First-principles data

| Formula | Space group | Method | Result | measured |
|---|---|---|---|---|
| trigonal Al1 Ga1 Hf2 Mn6 Nb2 | P-3m1, #164 | r2SCAN meta-GGA | ρ 8.67 g/cm^3; energy above the convex hull of competing phases 16 meV per atom; E_coh per atom 4.52 eV per atom; D(EF) 0.72 per eV per atom | - |
| tetragonal Cr1 O5 V1 | P4/n, #85 | r2SCAN+U | ρ 3.56 g/cm^3; energy above the convex hull of competing phases 77 meV per atom | - |
| rhombohedral N2 Pm3 Sn1 Sr3 Tl1 | R-3m, #166 | r2SCAN+rVV10 | ρ 6.68 g/cm^3; D(EF) 0.072 per eV per atom | - |
| tetragonal indium oxide (In2O3) | P-4m2, #115 | r2SCAN+U | ρ 6.56 g/cm^3; D(EF) 0.087 per eV per atom | In2O3 (bcc, Ia-3): density = 7.18 g/cm³ |
| monoclinic S12 Tl5 Y3 | C2/m, #12 | r2SCAN meta-GGA | ρ 5.23 g/cm^3; energy above the convex hull of competing phases 65 meV per atom; E_coh per atom 3.96 eV per atom | - |
| monoclinic Mn2 O5 Ti1 | Cc, #9 | r2SCAN+U | ρ 4.69 g/cm^3; energy above the convex hull of competing phases 40 meV per atom | - |
| triclinic Mg1 Mn1 Se6 Ta2 | P1, #1 | r2SCAN+rVV10 | ρ 6.95 g/cm^3; energy above the convex hull of competing phases 48 meV per atom; E_coh per atom 4.81 eV per atom; D(EF) 0.30 per eV per atom | - |
| Cs4SnGe8 | I4mm | r2SCAN meta-GGA | ρ 4.07 g/cm^3; energy above the convex hull of competing phases 39 meV per atom; E_coh per atom 3.03 eV per atom | - |
| triclinic Al4 La1 Si3 | P-1, #2 | r2SCAN meta-GGA | ρ 3.28 g/cm^3; E_coh per atom 4.24 eV per atom; D(EF) 0.226 per eV per atom | - |
| tetragonal Cu1 Ga2 N4 P1 | I-42m, #121 | r2SCAN meta-GGA | ρ 5.78 g/cm^3; energy above the convex hull of competing phases -21 meV per atom; E_coh per atom 4.50 eV per atom | - |
| orthorhombic germanium nitride (Ge3N4) | Pmn2_1, #31 | r2SCAN meta-GGA | ρ 5.32 g/cm^3; E_coh per atom 4.47 eV per atom | Ge3N4 (rhombohedral, R-3): density = 5.25 g/cm³ (pycnometry) |
| trigonal Hg4 Po1 Te3 | P3_121, #152 | r2SCAN+rVV10 | ρ 9.21 g/cm^3; energy above the convex hull of competing phases 9 meV per atom; E_coh per atom 1.74 eV per atom | - |
| orthorhombic Cs2 Hg1 Pb1 | Cmcm, #63 | r2SCAN meta-GGA | ρ 5.70 g/cm^3; energy above the convex hull of competing phases 10 meV per atom; E_coh per atom 1.48 eV per atom | - |
| ScMoN2 | P3m1 | r2SCAN meta-GGA | ρ 6.66 g/cm^3; energy above the convex hull of competing phases 83 meV per atom; E_coh per atom 6.09 eV per atom; D(EF) 0.35 per eV per atom | - |
| cubic Ba21 Bi8 Br18 | Fm-3m, #225 | r2SCAN meta-GGA | ρ 4.37 g/cm^3; energy above the convex hull of competing phases 37 meV per atom; E_coh per atom 3.77 eV per atom | - |
| Hf6AlP2 | Ibam | r2SCAN+rVV10 | ρ 11.71 g/cm^3; E_coh per atom 6.51 eV per atom; D(EF) 0.309 per eV per atom | - |